Simulation summary

Task: estimate the LAK on r2SCAN geometries result for a Ga atom (with a share of the trapped electrons; neighbours O at 1.82, 1.88 and 1.93 Å; nearest metal Ga at 2.35 Å; 4.18 Å from the defect) at interstitial H (charge -1; as a hydroxyl; nearest metals Zn at 2.3 Å, Zn at 2.4 Å, Ga at 2.4 Å, Zn at 2.7 Å and Zn at 2.9 Å) in In-Ga-Zn oxide (amorphous, 1:3:6 metal atomic ratio) (remark: such values missed their lab check; a learned potential made the glass; metals trap two of the electrons, and in HSE06 such forms are almost never as stable as charge +1).
Answer: nuclear quadrupole coupling constant C_Q of ⁷¹Ga -23.4 MHz and asymmetry parameter η of the electric field gradient tensor 0.80

Task: estimate the LAK on r2SCAN geometries result for a Ga atom (bonded to 6 O; 3.77 Å from the defect) at interstitial H (charge -1; as H on metal; nearest metals Ga at 1.6 Å, Ga at 2.1 Å, Ga at 2.8 Å, Ga at 2.8 Å and Ga at 3.5 Å) in Ga2O3 in the amorphous phase (remark: such values missed their lab check; a learned potential made the glass; usually not the lowest form at this charge; the sign means little, as η is near 1).
Answer: nuclear quadrupole coupling constant C_Q of ⁷¹Ga -18.3 MHz